Cu3In2 (P-3m1), on the lattice of Ag3In2 by DFT-r2SCAN -> mean distance to the closest neighbouring atom 2.686 angstrom, average first-shell bond length around the Cu site 2.877 angstrom
barium strontium tin nitride BaSrSn₂N₄ (I4̄), +0.5% uniaxial strain along [110] by DFT-r2SCAN -> total (electronic + ionic) dielectric constant 16